Calculated properties

| crystal | symmetry | system | functional | remark | calculated bandgap [eV] | experimental value |
|---|---|---|---|---|---|---|
| LaPdZn2Si | Imm2 | (100) surface, 8.5 Å film | hybrid DFT (HSE06) | - | 0.00 | - |
| orthorhombic Ti$_3$Sn | - | (010) surface, 10.4-Å-thick slab | hybrid DFT (HSE06) | - | 0.00 | - |
| Cs$_2$NaScH$_6$ | Fm$\bar{3}$m | (110) surface, 12.5-Å-thick slab | N12-SX | - | 3.96 | - |
| YCu$_4$Zn$_2$ | I4/mmm | (100) surface, 15.9-Å-thick slab | hybrid DFT (HSE06) | - | 0.00 | - |
| NaCuF3 | Pnma | (001) surface, 8.1 Å film | HSE12s | doubtful: the cells may differ in a second way, such as a distortion that only some of them made, so their differences needn't come from the stated change | 5.91 | - |
| RbO$_2$ | C2/c | (010) surface, 4.5-Å-thick slab | hybrid DFT (HSE06) | doubtful | 0.78 | - |
| IrCuZnGa | I$\bar{4}$m2 | (100) surface, 5.7-Å-thick slab | HSE12 | - | 0.00 | - |
| NpTe | Pm$\bar{3}$m | (110) surface, 10.4-Å-thick slab | hybrid DFT (HSE06) | - | 0.00 | - |
| Ra$_2$LaOsO$_6$ | Fm$\bar{3}$m | - | HSEsol | not the ground state | 1.72 | - |
| Y2ZnSnN4 | Pm | - | N12-SX | - | 1.20 | - |
| MnCo$_5$Ga$_2$ | I4/mmm | (100) surface, 6.0-Å-thick slab | DFT (PBEsol) | - | 0.00 | - |
| Cd3HgSeTe3 | Cm | (010) surface, 4.5 Å film | hybrid DFT (HSE06) | - | 2.48 | - |
| tetragonal LaTeSe₂O (100) surface | P4/nmm | thickness t = 8.2 Å | DFT (r2SCAN) | - | 0.00 | - |
| Rb$_5$H$_3$Cl$_2$ | C2/m | - | DFT (r2SCAN) | - | 3.52 | - |
| CsRbTlSb | Imm2 | - | r2SCAN+SOC | doubtful: the gap is so narrow that the bands may be crossed or inverted | 0.12 | - |
| Au$_5$Al | P$\bar{6}$2m | - | HSE12s | - | 0.00 | - |
| FeCoSb$_4$ | P2/m | - | DFT (PBEsol) | - | 0.00 | - |
| CaFeSn3 | I4mm | (100) surface, 9.4 Å film | hybrid DFT (HSE06) | - | 0.00 | - |
| ScAu | Pm-3m | (110) surface, 19.0 Å film | DFT (LDA) | - | 0.00 | bulk ScAu (CsCl type, Pm-3m): band gap 0 eV (a metal, no gap) |
| Ni$_4$Au$_2$Sn$_7$ | C2/m | - | DFT (PBEsol) | - | 0.00 | - |
| In$_2$GaPSb$_2$ | I$\bar{4}$m2 | (100) surface, 10.9-Å-thick slab | DFT (r2SCAN) | - | 0.71 | - |
| La$_3$NbO$_7$ | Cmcm | - | CAM-B3LYP | - | 7.61 | La3NbO7 (phase not stated): band gap 3.9 eV (powder) |
| Au5SnAs2 | Immm | - | mBEEF | - | 0.00 | - |
| PdNi$_4$ | - | thin (110)-oriented layer, around 8 Å thick, {210} surface in the parent cubic setting, substitutional Fe on the outermost Ni sites | HSEsol | - | 0.00 | - |
| Cd$_5$S$_2$Se$_2$Te | Cm | (010) surface, 8.6-Å-thick slab | HISS | - | 2.72 | - |
| LiBaSr3B3N6 | R-3m | - | hybrid DFT (HSE06) | - | 3.37 | - |
| HfSe | I41md | (100) surface, 10.6 Å film | hybrid DFT (HSE06) | - | 0.26 | - |
| Cs$_5$CuAs$_2$ | R$\bar{3}$m | (10$\bar{1}$0) surface, 8.8-Å-thick slab | hybrid DFT (HSE06) | - | 0.00 | - |
| Zr$_2$SSe$_2$Te | Cm | atomically thin sheet, 1-layer | HSE06+D3(BJ) | - | 0.47 | - |
| TiVO4 | P212121 | - | HSE12s | - | 3.00 | - |
| Ca$_3$PdCu | P2$_1$/m | - | HSE12s+SOC | - | 0.00 | - |
| NiAgCu$_2$Al$_6$ | Cm | - | DFT (LDA) | - | 0.00 | - |